Calculated properties

I8 Rb2 Tc1 Tl1 (P2/m) by r2SCAN+rVV10 → calculated minimum direct energy gap 0.15 eV, calculated band-gap energy (incl. SOC) 0.17 eV
LaAgSi (P63/mmc) by DFT-r2SCAN → colour parameter L* 72, a* 4, color parameter b* 3, CIELAB chroma C* 5
Mo1 Ta2 (P4/mmm) by DFT-r2SCAN → formation energy from the elements -0.14 eV per atom
Si1 Te5 Zr4 (C2/m) by DFT-HSE06 → calculated energy band gap 0.00 eV
α-MnS (Fm-3m) by DFT-r2SCAN → manganese 3d occupation number per atom 5.3, barycentre of the filled part of the Mn 3d band referenced to the valence band edge Ev -2.84 eV, sulfur 3p occupation number per atom 5.1, barycentre of the filled part of the S 3p band referenced to the valence band edge Ev -3.50 eV
TlSnCl3 (R-3) by r2SCAN+rVV10 → shortest Sn–Cl bond length 2.59 Å, shortest Tl–Cl bond length 3.14 Å
C1 Mg2 Ni6 (P4/mmm) by DFT-r2SCAN → volume per atom 11.1 A^3/atom
BaNiPu2N4 (Cmcm) by DFT-r2SCAN → Bader volume averaged over Ba sites 23.3 Å3, Bader volume averaged over Ni sites 10.5 Å3, Bader volume averaged over Pu sites 16.8 Å3, Bader volume averaged over N sites 13.4 Å3
Ba1 Pd1 Zn11 (C2/m) by DFT-r2SCAN → real part of the dielectric function at 633 nm -14, ε2 at 633 nm 25
As2 Au3 F18 (P2₁/c) by r2SCAN+rVV10 → gold 5d occupation number per atom 8.8, barycentre of the filled part of the Au 5d band referenced to the valence band edge Ev -2.83 eV, arsenic 4s occupation number per atom 0.6, barycentre of the filled part of the As 4s band referenced to the valence band edge Ev -10.07 eV, arsenic 4p occupation number per atom 0.9, barycentre of the filled part of the As 4p band referenced to the valence band edge Ev -6.16 eV
F12 Mn4 Na3 (Im3̄) by r2SCAN+U → manganese 3d occupation number per atom 5.0, manganese 3d band centre (filled states only, Fermi level at zero) -2.94 eV, fluorine 2p occupation number per atom 5.7, fluorine 2p band centre (filled states only, Fermi level at zero) -4.92 eV
Ba3 Lu2 O9 W1 (P3̄m1) by r2SCAN shifted to the HSE06 gap → no(589 nm) 2.10, nc(589 nm) 2.11
Ba1 S4 Sn1 Sr2 (Imma) by r2SCAN + spin-orbit coupling → r2SCAN band gap with spin-orbit coupling 2.28 eV
spinel CdAl₂Se₄ by DFT-r2SCAN → bulk modulus B0 71 GPa [experiment: CdAl2Se4 (tetragonal, chalcopyrite type, I-4): bulk modulus 52.1 GPa (80 K, Birch-Murnaghan fit)]
Cs1 H2 Se2 Tl1 (I4/m) by r2SCAN+rVV10 → barycentre of the filled part of the H 1s band referenced to the valence band edge Ev -4.20 eV, selenium 4p occupation number per atom 4.7, barycentre of the filled part of the Se 4p band referenced to the valence band edge Ev -1.53 eV
LaAgP4O12 (P21/c) by DFT-r2SCAN → band gap pressure coefficient 35.8 meV/GPa, calculated slope of Eg versus the natural logarithm of volume -1.75 eV, calculated derivative of the smallest direct gap with respect to ln V -1.72 eV, bulk modulus B 48.9 GPa
Al1 As3 Ni4 (P6̄m2) by DFT-r2SCAN → volume per atom 13.9 A^3/atom
Ba3 Ge2 Pd4 (C2/m) by DFT-r2SCAN → plasma frequency 3.19 eV, rms Fermi velocity ⟨v_F²⟩^(1/2) 3.95 ×10⁵ m/s, ρ0λ product 21.7 ×10⁻¹⁶ Ω m², minimum unscreened plasma frequency 1.23 eV, highest plasma frequency ωp in any direction 4.49 eV, electrical resistivity times electron mean free path (ρ·λ) for transport along the best axis 12.6 ×10⁻¹⁶ Ω m²
As1 N1 Nb3 (Cmcm) by DFT-r2SCAN → bulk resistivity times mean free path along the axis where the product is largest 22.5 ×10⁻¹⁶ Ω m²
As1 P1 U1 (P4/nmm) by DFT-r2SCAN → electric field gradient Vzz at As -24.6 ×10²¹ V/m², (Vxx − Vyy)/Vzz at the As site 0.01, abs(CQ) for As 185 MHz, frequency of the uppermost As NQR line 92.5 MHz, electric field gradient Vzz at P 1.92 ×10²¹ V/m², (Vxx − Vyy)/Vzz at the P site 0.83
Cl8 Hg1 Pb4 (C2/m) by r2SCAN+rVV10 → barycentre of the filled part of the Cl 3p band referenced to the valence band edge Ev -2.31 eV
C₉H₇ClN₂S₂ (P2₁) by r2SCAN+rVV10 → splitting of the top two valence bands 0.00 eV
Cu3 F7 Na1 (C2/c) by DFT-r2SCAN → band gap pressure coefficient -15.8 meV/GPa, calculated slope of Eg versus the natural logarithm of volume 1.04 eV, calculated derivative of the smallest direct gap with respect to ln V 1.01 eV, volume dependence of the magnetic moment, ∂ln m/∂ln V 0.03, bulk modulus B 66.1 GPa
Li₂Mn(SO₄)₂·2H₂O (P2₁/c) by r2SCAN+U+rVV10 → shortest H–O bond length 0.98 Å, shortest S–O bond length 1.47 Å, shortest Li–O bond length 1.99 Å, shortest Mn–O bond length 2.16 Å
Si1 Te2 (P2₁/c) by DFT-HSE06 → calculated energy band gap 1.40 eV
Rh2Zn2Al7 (C2/m) by DFT-r2SCAN → rhodium 4d occupation number per atom 8.6, rhodium 4d band centre (filled states only, Fermi level at zero) -3.70 eV, zinc 3d occupation number per atom 9.9, zinc 3d band centre (filled states only, Fermi level at zero) -8.16 eV, aluminum 3p occupation number per atom 2.3, aluminum 3p band centre (filled states only, Fermi level at zero) -4.57 eV
Mg5 Sr3 Zn6 (Immm) by DFT-r2SCAN → unscreened plasma energy of the conduction electrons 4.01 eV, lowest principal unscreened plasma frequency 3.50 eV, position of the lowest plasmon resonance 10.39 eV, plasmonic quality factor −ε1/ε2 at 633 nm 0.70, opaque-surface solar absorptance α_sol 31 %, VLT (10 nm film) 28 %
K5CrO4F2 (Amm2) by r2SCAN+U → distance to the convex hull 39 meV per atom, density ρ 2.59 g/cc
Co2 Mg1 Mn1 (P4/mmm) by DFT-r2SCAN → manganese 3d occupation number per atom 5.8, manganese 3d band centre (filled states only, Fermi level at zero) -2.40 eV, cobalt 3d occupation number per atom 7.9, cobalt 3d band centre (filled states only, Fermi level at zero) -1.97 eV
Cr1 Ho1 O4 (I4₁22) by r2SCAN+U → opposite-spin valence band edge below the VBM 2.09 eV, opposite-spin conduction band edge above the CBM 0.65 eV
ScCoNiIn (F-43m) by DFT-r2SCAN (remark: metallic, and in good metals electrons carry most of the heat) → ratio of bulk to shear moduli (K/G) 1.68, vl 5.40 km/s, transverse elastic wave velocity vt 3.11 km/s, mean acoustic wave velocity 3.46 km/s, Debye temperature 415 K, minimum phonon thermal conductivity 1.1 W/(m·K)
Mg11 Pt1 Y1 (C2/m) by DFT-r2SCAN → reflectance at 450 nm 72 %, reflectance at 550 nm 69 %, reflectance at 633 nm 71 %, reflectance at 650 nm 72 %